With DFT (PBEsol), we obtain for C diffusion along the coincidence interface of Rh(111) with Ti-terminated TiN(111) (matched at 16:13 surface cells, rotated by 13.9°, TiN strained by -0.4% and -0.4%) (remark: the same calculation in r2SCAN missed its lab check; an idealized interface) an energy of interstitial C above the most favourable C configuration there of 0.00 eV.